Computed values

1. K2CaMgP2 (P-4m2): r2SCAN mean electron mass 0.24 electron masses
2. CsRbLa2O4 (P-6m2): r2SCAN mean electron mass 0.63 electron masses
3. Fr2KYBr6 (Fm-3m): PBEsol mean electron mass 0.33 electron masses
4. ZnBiS2I (C2/m): mTASK mean electron mass 0.63 electron masses